Calculated properties

| crystal | space group | method | remark | result |
|---|---|---|---|---|
| Ga₃AlIn₆P₄As₆ | No. 6 | r2SCAN | - | hole mass (harmonic mean over directions) 0.117 m_e; energy of mixing from In3Ga2P2As3 and In3Al2P2As3 in the R3m structure -2.025 meV/atom |
| silicon(IV) sulfide (SiS₂) | No. 14 | r2SCAN | - | hole mass (harmonic mean over directions) 1.510 m_e |
| HgGe₂S₂ | No. 166 | r2SCAN | - | hole mass (harmonic mean over directions) 0.448 m_e |
| ordered GeSe₀.₅Te₀.₅ | No. 11 | rev-vdW-DF2 | doubtful: the gap is so narrow that the bands may be inverted | hole mass (harmonic mean over directions) 0.121 m_e |
| ordered AlP₀.₅As₀.₅ | No. 11 | HSEsol | - | hole mass (harmonic mean over directions) 0.214 m_e |
| NbTaCl₆Br₂ | No. 5 | OFR2 | doubtful | hole mass (harmonic mean over directions) 8.748 m_e |
| InAl2P3 | Cc | TASK | - | hole mass (harmonic mean over directions) 0.355 m_e |
| SnMgCa₂BaSiO₈ | No. 143 | AM05 | doubtful | hole mass (harmonic mean over directions) 3.033 m_e |